First-principles data

| compound | space group | theory | result |
|---|---|---|---|
| Pd2RhNi | P4/mmm | DFT (r2SCAN) | heat of formation 0.06 eV per atom |
| Cs2PdI3Br | Amm2 | r²SCAN+rVV10 | EFG tensor eigenvalue V_zz for Cs 3.39 ×10²¹ V/m²; EFG asymmetry parameter η at the Cs site 0.96; absolute value of the nuclear quadrupole coupling constant of cesium 0.281 MHz; Cs NQR frequency ν_NQR (highest line) 0.054 MHz; EFG tensor eigenvalue V_zz for Br 33.2 ×10²¹ V/m²; EFG asymmetry parameter η at the Br site 0.25 |
| PdIn4 | P4/mmm | DFT (r2SCAN) | 450 nm reflectance 77 %; 550 nm reflectance 75 %; 633 nm reflectance 78 %; 650 nm reflectance 78 % |
| SrPd4GaSn2 | R-3m | DFT (r2SCAN) | heat of formation -0.62 eV per atom |